Simulation summary

At the LDA level, Cs₂GeBrCl₄I (I4mm) shows a hole conductivity effective mass (directional harmonic mean) of 1.088 m₀.

According to r²SCAN+rVV10, gamma-PdCl2 (P21/c) has a hole conductivity effective mass (directional harmonic mean) of 1.523 m₀.

At the PBEsol level, SrAgTaS₄ (P2₁/m) shows a hole conductivity effective mass (directional harmonic mean) of 1.137 m₀.

At the SCAN+rVV10 level, Sn₂SSe₃ (P1̄) (remark: doubtful) shows a hole conductivity effective mass (directional harmonic mean) of 0.603 m₀.